First-principles data

Compound	Symmetry	Functional	Result
monoclinic PbMnInBr5	C2/c	r2SCAN+U+rVV10	total magnetic moment per atom 0.00 μ_B/atom
Tl3MnIn3Cl8	R-3m	r2SCAN+U+rVV10	EFG tensor eigenvalue Vzz for In 3.01 ×10²¹ V/m²; electric field gradient asymmetry η at the indium nucleus 0.36; magnitude of CQ(In) 56.2 MHz; frequency of the uppermost In NQR line 9.26 MHz